Calculations on the 2H delafossite silver cobalt oxide(11-20) surface (t_film = 5.7 Å) with PBEsol yield a work function of 4.47 eV.